La2Ti4O11 [C2/m] / DFT (r2SCAN) / density: 5.22 g/cm³ / energy above competing phases: 39 meV/atom / cohesive energy: 6.90 eV/atom
ordered Cs0.2Na0.8Cl [Pmmn] / r2SCAN+rVV10 / density: 2.66 g/cm³ / energy above competing phases: 58 meV/atom / cohesive energy: 3.31 eV/atom
LiSrP [P-6m2] / r2SCAN+rVV10 / density: 3.12 g/cm³ / energy above competing phases: 90 meV/atom / cohesive energy: 3.44 eV/atom
TlCoF6 [I4/m] / r2SCAN+U / density: 4.98 g/cm³ / energy above competing phases: 45 meV/atom
PdTeSe4 [P-1] / r2SCAN+rVV10 / density: 6.10 g/cm³ / energy above competing phases: 70 meV/atom / cohesive energy: 3.06 eV/atom
LaVO2N [P212121] / DFT (PBEsol) / density: 6.87 g/cm³ / states at Fermi level: 0.45 per eV per atom
CoNi3Ge3Sb [Pm], spin polarization neglected / DFT (r2SCAN) / density: 8.42 g/cm³ / cohesive energy: 4.28 eV/atom / states at Fermi level: 0.429 per eV per atom
Zn2BPN4 [I-4] / r2SCAN+rVV10 / density: 5.33 g/cm³ / energy above competing phases: 77 meV/atom / cohesive energy: 4.78 eV/atom
Y2(CN2)3 [C2/m] / DFT (PBE) / density: 3.46 g/cm³ / energy above competing phases: 23 meV/atom / cohesive energy: 6.56 eV/atom
BiSCl [P6_3mc] / r2SCAN+rVV10 / density: 5.47 g/cm³ / energy above competing phases: 53 meV/atom / cohesive energy: 3.09 eV/atom [lab value: BiSCl (Pnma): density = 6.04 g/cm³ (298 K, X-ray)]
TlBrO3 [R3m] / r2SCAN+rVV10 / density: 6.50 g/cm³ / energy above competing phases: 203 meV/atom / cohesive energy: 2.74 eV/atom
Ni(ClO2)2Cl2 [C2/m] / r2SCAN+U / density: 2.54 g/cm³ / energy above competing phases: 101 meV/atom